{"compound": "Al4 Pt1 Ru3", "space_group": "R3̄m", "system": "Ru_Al⁰ center (8-fold site), relative to the pure elements, supercell of 32 atoms", "method": "r2SCAN meta-GGA", "E_form [eV]": 3.30}
{"compound": "WTiMo2Se8", "space_group": "Imm2", "system": "neutral Mo vacancy, 24-atom cell, from the pure elements", "method": "r2SCAN meta-GGA", "remark": "doubtful: it includes the strain energy of another functional's geometry", "E_form [eV]": 5.04}
{"compound": "Cd3 Hg1 Te6 Zn2", "space_group": "P1", "system": "V_Te⁰ center (site 6 of 6), relative to the pure elements, supercell of 36 atoms", "method": "r2SCAN meta-GGA", "E_form [eV]": 1.73}
{"compound": "Cs2 O3 Zr1", "space_group": "Cmcm", "system": "Oᵢ⁰ center, relative to the pure elements, supercell of 36 atoms", "method": "HSE06 hybrid DFT", "remark": "doubtful: it includes the strain energy of another functional's geometry", "E_form [eV]": 0.02}
{"compound": "Ti3MnRh2", "space_group": "P4/mmm", "system": "neutral Mn vacancy, 24-atom cell, from the pure elements", "method": "HSE06 hybrid DFT", "remark": "doubtful: it includes the strain energy of another functional's geometry", "E_form [eV]": 0.78}
{"compound": "Ag1 Mg4 Pd2 Rh1", "space_group": "R3̄m", "system": "V_Rh⁰ center, relative to the pure elements, supercell of 32 atoms", "method": "r2SCAN meta-GGA", "E_form [eV]": 0.99}
{"compound": "Nb5 Rh1 Ta2", "space_group": "I4/mmm", "system": "V_Ta⁰ center, relative to the pure elements, supercell of 32 atoms", "method": "DFT-LDA", "remark": "doubtful: it includes the strain energy of another functional's geometry", "E_form [eV]": 3.83}
{"compound": "Mg2CdZn5O8", "space_group": "R3m", "system": "neutral Cd interstitial, 48-atom cell, from the pure elements", "method": "r2SCAN meta-GGA", "E_form [eV]": 3.40}
{"compound": "Au5 Sb1 Si1", "space_group": "P4/mmm", "system": "Siᵢ⁰ center, relative to the pure elements, supercell of 28 atoms", "method": "r2SCAN meta-GGA", "remark": "doubtful: it includes the strain energy of another functional's geometry", "E_form [eV]": 2.21}
{"compound": "ordered Mg₀.₆₂₅Zn₀.₃₇₅O", "space_group": "P2/m", "system": "V_O⁰ center (site 4 of 4), relative to the pure elements, supercell of 32 atoms", "method": "r2SCAN+D4", "E_form [eV]": 6.22}
{"compound": "Sr3Au4Cu2", "space_group": "C2/m", "system": "neutral O interstitial, 27-atom cell, from the pure elements", "method": "DFT (PBEsol)", "E_form [eV]": -2.77}
{"compound": "In3 La3 Rh1 Sn2", "space_group": "P31m", "system": "Heᵢ⁰ center, relative to the pure elements, supercell of 27 atoms", "method": "DFT (PBEsol)", "E_form [eV]": 1.45}
{"compound": "H6 Lu1 Na1 Ru1", "space_group": "F4̄3m", "system": "V_Lu⁰ center, relative to the pure elements, supercell of 36 atoms", "method": "MS-PBEl", "E_form [eV]": 8.35}
{"compound": "ordered Ge₀.₅Si₆.₅C", "space_group": "Cm", "system": "C_Si⁰ center (site 6 of 10), relative to the pure elements, supercell of 32 atoms", "method": "DFT (PBEsol)", "E_form [eV]": 1.08}
{"compound": "Ca5Sn3H", "space_group": "Fmmm", "system": "neutral Ca vacancy (4-fold site), 36-atom cell, from the pure elements", "method": "r2SCAN+SOC", "remark": "doubtful: it includes the strain energy of another functional's geometry", "E_form [eV]": 2.70}
{"compound": "Mo1 Si2 Ta3", "space_group": "Fmm2", "system": "Hᵢ⁰ center, relative to the pure elements, supercell of 36 atoms", "method": "r2SCAN meta-GGA", "E_form [eV]": -0.23}
{"compound": "Cu1 Pd1 Sn2", "space_group": "P3̄m1", "system": "Sn_Pd⁰ center, relative to the pure elements, supercell of 36 atoms", "method": "r2SCAN meta-GGA", "remark": "doubtful", "E_form [eV]": 2.01}
{"compound": "Cu1 Nb1 Ru2", "space_group": "P4/mmm", "system": "Ru_Cu⁰ center, relative to the pure elements, supercell of 32 atoms", "method": "DFT (PBEsol)", "E_form [eV]": -0.32}
{"compound": "ordered AlP₀.₇₅As₀.₁₂₅Sb₀.₁₂₅", "space_group": "Amm2", "system": "Sbᵢ⁰ center, relative to the pure elements, supercell of 32 atoms", "method": "r2SCAN+SOC", "remark": "doubtful: it includes the strain energy of another functional's geometry", "E_form [eV]": 4.35}
{"compound": "Ag5 Pt4", "space_group": "I4/mmm", "system": "Ag_Pt⁰ center, supercell of 27 atoms, under silver-rich conditions", "method": "r2SCAN-L", "remark": "doubtful: it includes the strain energy of another functional's geometry", "E_form [eV]": -0.17}
{"compound": "YbGa2Al2", "space_group": "I4/mmm", "system": "neutral Al-on-Yb antisite, 25-atom cell, from the pure elements", "method": "SevenNet-0 (machine-learned potential)", "E_form [eV]": 2.52}
{"compound": "Y8Ge3SbTe4", "space_group": "R-3m", "system": "neutral N interstitial, 32-atom cell, from the pure elements", "method": "r2SCAN+SOC", "remark": "doubtful: it includes the strain energy of another functional's geometry", "E_form [eV]": -0.44}
{"compound": "F6 Mo1 V1", "space_group": "R3̄", "system": "v_V⁰ center, relative to the pure elements, supercell of 32 atoms", "method": "HSE06 hybrid DFT", "E_form [eV]": 6.64}
{"compound": "As3 In4 N1", "space_group": "Amm2", "system": "In_As⁰ center (site 1 of 2), relative to the pure elements, supercell of 32 atoms", "method": "r2SCAN meta-GGA", "E_form [eV]": 1.68}
{"compound": "Mg4 Sb1 Sn1", "space_group": "P4/mmm", "system": "Cᵢ⁰ center, relative to the pure elements, supercell of 48 atoms", "method": "DFT (PBEsol)", "E_form [eV]": 1.28}
{"compound": "Ag1 Ba6 N1", "space_group": "R3̄", "system": "V_Ag⁰ center, relative to the pure elements, supercell of 32 atoms", "method": "PET-MAD-S 1.6 (machine-learned potential)", "E_form [eV]": 0.26}
{"compound": "Pd1 Sc6 Si2", "space_group": "P31m", "system": "V_Si⁰ center, relative to the pure elements, supercell of 27 atoms", "method": "PET-OMAD-S (machine-learned potential)", "E_form [eV]": 2.85}
{"compound": "C5 Ta1 Ti4", "space_group": "I4/m", "system": "V_C⁰ center (next to 1 Ta and 5 Ti), relative to the pure elements, supercell of 30 atoms", "method": "PET-OMAD-S (machine-learned potential)", "E_form [eV]": 0.94}
{"compound": "ordered Cs₀.₅Rb₀.₅S", "space_group": "Imm2", "system": "V_Rb⁰ center, relative to the pure elements, supercell of 32 atoms", "method": "r2SCAN meta-GGA", "E_form [eV]": 2.76}
{"compound": "Mg13Co", "space_group": "C2/m", "system": "neutral Mg vacancy (site 2 of 5), 28-atom cell, Mg-rich", "method": "r2SCAN-L", "remark": "doubtful: it includes the strain energy of another functional's geometry", "E_form [eV]": 0.96}
{"compound": "HfGaS", "space_group": "P4/nmm", "system": "neutral S vacancy, 48-atom cell, from the pure elements", "method": "r2SCAN meta-GGA", "E_form [eV]": 4.12}
{"compound": "Cd2 S6 Se1 Zn5", "space_group": "R3m", "system": "Cd_Zn⁰ center (site 1 of 5), relative to the pure elements, supercell of 42 atoms", "method": "DFT (PBEsol)", "E_form [eV]": 0.36}